DFT results

| formula | symmetry | system | theory | calculated band gap Eg [eV] | measured |
|---|---|---|---|---|---|
| ordered Mg₀.₅Zn₀.₅BeS₂ | P4̄2m, no. 111 | - | HSE06 | 4.2 | - |
| AgCu | Fd3̄m, no. 227 | - | HSE12 | 0.0 | - |
| Sn2PtS3Se3 | Cm | at 2 GPa | DD-RSH-CAM | 1.2 | - |
| ZnTiO3 | P-1 | +2% biaxial strain in the (001) plane, other dimensions held | PBEsol | 3.2 | unstrained ZnTiO3 (R-3): band gap = 3.06 eV |